Simulation summary

Compound & Space group & System & Theory & Remark & ΔE$_f$(q = +1) with the Fermi energy at the VBM [eV] & ΔE$_f$(q = -1) with the Fermi energy at the VBM [eV] \\
\hline
BaSrZn$_2$O$_2$Se$_2$ & P3m1 & F on the O site, Wyckoff position 1c at (2/3, 1/3, 0.45), chemical potential limit giving the lowest defect formation energy & r²SCAN with HSE06 band edges & further charges may be stable & -1.43 & 4.89 \\